{"compound": "β-gallium(III) oxide", "system": "diffusion of O-site S via O vacancies, q=+2", "method": "RPA+ on HSE06's orbitals", "remark": "this method missed its lab check", "migration barrier (along [0 1 0]) [eV]": 2.11}
{"compound": "3C-silicon carbide", "system": "Y_Si defect", "method": "r²SCAN with HSE06 band edges", "remark": "further charges may be stable", "transition level above valence band (0/-1) [eV]": 1.14, "transition level below conduction band (0/-1) [eV]": 1.09}